In experiments on unstrained ScB2 (AlB2 type, P6/mmm), the Debye temperature is 790 K (calorimetric, corrected value from low-temperature heat capacity).
Task: estimate the PBEsol result for ScB$_{2}$ (No. 191) (constrained to the AlB$_{2}$ lattice).
Answer: Debye temperature derived from elastic moduli 1292 K